| Crystal | Case | Functional | Remark | Mean net atomic charge (Bader) before modification, surface Ti that gains 2 added F neighbours [e] | Average Bader charge on surface Ti atoms with 2 added F, after surface modification [e] | pre-modification average Ti–O back-bond distance (bonds that remain unbroken) at surface Ti sites that bind 2 added F [angstrom] | Mean d(Ti–O) of intact back bonds, post-modification, surface Ti with 2 added F [angstrom] |
|---|---|---|---|---|---|---|---|
| initially clean TiO₂-terminated tetragonal SrTiO₃(001) slab with 14.9 HF per square nanometre adsorbed | 1.21 nm² supercell | r2SCAN+rVV10 | a rebuilt layer, which a real surface needn't reach | 2.29 | 2.38 | 1.924 | 1.922 |